Simulation summary

[r2SCAN] AgSbTe2 (Amm2), on the lattice of AuSbTe2: mean distance to the nearest neighbour = 2.901 Å, mean distance from the Ag site to its 6 nearest neighbours = 2.915 Å